1. NaH (Fm-3m, no. 225), (001) slab, thickness t = 7.2 Å: WC computed band-gap energy 3.23 eV
2. InSbSTe2, sheet: HSE06 hybrid DFT computed band-gap energy 0.97 eV